Simulation summary

We ran transition-state theory on rev-vdW-DF2//r²SCAN+rVV10 on the reaction O-H* + Ru(EtCp)(dmpd) → O-Ru(EtCp)* + Hdmpd (Ru(EtCp)(dmpd) = (2,4-dimethylpentadienyl)(ethylcyclopentadienyl)ruthenium) at a full inhibitor layer of bis(dimethylamino)dimethylsilane (bound by SiMe2(NMe2)2 + H* → SiC4H12N* + C2H7N; 0.7 per nm²) on methylated amorphous SiO2 with 2.8 Si-CH3/nm² and 1.4 OH/nm² (model of SiOCH) (10 Pa gas pressure, 1.45 nm² cell) (remark: not checked against measurements; a spectator ligand has slipped on or left its metal; from a constrained structure, not a true saddle; one patch of a glass that a learned potential made; the slab may have a lower form; the top may be a constrained point on the way into the layer; with estimated vibrations) and found that its log10(k/s⁻¹) from the adsorbed state at 250 °C is -3.4 and its log10 of the reverse rate constant in s⁻¹ at 250 °C is 5.9.
We ran transition-state theory on rev-vdW-DF2//r²SCAN+rVV10 on the reaction SiMe3(NEt2) → SiMe3* + NEt2* (with one of the surface's OH pulled off it and onto the Si, so that the unit has no bond to the surface; SiMe3(NEt2) = (diethylamino)trimethylsilane) on amorphous HfO2 with 6.7 OH per nm² (1.19 nm² cell, gas at 10 Pa) (remark: this method missed its lab check on sticking probabilities; one patch of a glass that a learned potential made; with estimated vibrations) and found that its log10(k/s⁻¹) from the adsorbed state at 250 °C is -6.1.
We ran transition-state theory on rev-vdW-DF2//r²SCAN+rVV10 on the reaction [C4H9S]* + CoCp(CO)2 → C5H5* + [C4H9S]Co(CO)2 (CoCp(CO)2 = dicarbonyl(cyclopentadienyl)cobalt) at a full inhibitor layer of butanethiol (bound by BuSH → C4H9S* + ½ H2; 5.7 per nm²) on pristine Ru(0001) (10 Pa gas pressure, 1.57 nm² cell) (remark: not checked against measurements; a higher saddle may lie on the way; an inhibitor lifts off the surface, over an unknown barrier; from a constrained structure, not a true saddle; includes a rearrangement of the surface; other bonds change too; the products lie above the transition state; the top may be a constrained point on the way into the layer; with estimated vibrations) and found that its log10(k/s⁻¹) from the adsorbed state at 250 °C is -13.5.
We ran transition-state theory on rev-vdW-DF2//r²SCAN+rVV10 on the reaction MoO2(acac)2 → MoO2(acac)* + acac* (MoO2(acac)2 = bis(acetylacetonato)dioxomolybdenum) on clean (100) surface of TiN (10 Pa gas pressure, 1.78 nm² cell) (remark: this method missed its lab check on sticking probabilities; a higher saddle may lie on the way; crowded by its periodic images; the adsorbed molecule has a nearly broken bond; the saddle may be that of another motion) and found that its log10(k/s⁻¹) from the adsorbed state at 250 °C is 4.8.
We ran transition-state theory on rev-vdW-DF2//r²SCAN+rVV10 on the reaction CoCp(CO)2 → Co(CO)2* + C5H5* (CoCp(CO)2 = dicarbonyl(cyclopentadienyl)cobalt) at a full inhibitor layer of butanethiol (bound by BuSH → C4H9S* + ½ H2; 6.1 per nm²) on pristine Cu(111) (10 Pa gas pressure, 1.48 nm² cell) (remark: not checked against measurements; a structure isn't fully relaxed; from a constrained structure, not a true saddle; the inhibitors move aside, over an unknown barrier; with estimated vibrations) and found that its log10(k/s⁻¹) from the adsorbed state at 250 °C is -50.1.
We ran transition-state theory on HSE06-D3(BJ)//r²SCAN+rVV10 on the reaction O-H* + HfCl4 → O-HfCl3* + HCl on hydroxylated hexagonal La2O3(0001) slab with a surface OH concentration of 10.0 nm⁻² (10 Pa gas pressure, 1.20 nm² cell) (remark: r2SCAN+rVV10 missed its lab check on sticking probabilities; a higher saddle may lie on the way; includes a rearrangement of the surface; other bonds change too; the saddle may be that of another motion; the slab has a lower form; the surface has many forms, and lower ones may exist) and found that its log10(k/s⁻¹) from the adsorbed state at 250 °C is 0.7.
We ran transition-state theory on optB88-vdW//r²SCAN+rVV10 on the reaction MoCl5 → MoCl4* + Cl* at a full inhibitor layer of phenol (bound by phenol → C6H5O* + ½ H2; 2.7 per nm²) on pristine W(110) (10 Pa gas pressure, 1.48 nm² cell) (remark: not checked against measurements; a higher saddle may lie on the way; the inhibitors move aside, over an unknown barrier; with estimated vibrations) and found that its log10(k/s⁻¹) from the adsorbed state at 400 °C is 1.2.